We ran HISS on interstitial H in amorphous InGaZnO4 of low density (5.53 g/cm³) (32 sampled sites that can trap electrons, Fermi level at the conduction band minimum) (remark: a learned potential made the glass) and found that its percentage of sites favoring the +1 charge state energetically is 88 % and its percentage of sites favoring the -1 charge state energetically is 12 %.